Computed values

Compound, Case, Theory, Remark, d(O–H) [Å], d(O–Hf) [Å], Minimum hydrogen–acceptor distance in hydrogen bonds donated to oxygen [Å]
hydroxylated m-HfO₂(1̄11) with terminal and bridging OH coverages of 2.3 and 2.3 nm⁻², "surface O atom (bonded to 2 H and Hf; donating 2 H bonds to O; 0.1 Å above the adsorbate-free surface's top heavy atom) beside reacted acetylacetone (enol) (split into C5H7O2 (on Hf) and H (on O)), adsorbate coverage of 0.76 per nm²", r2SCAN+rVV10, other products may be lower, 0.99, 2.27, 1.72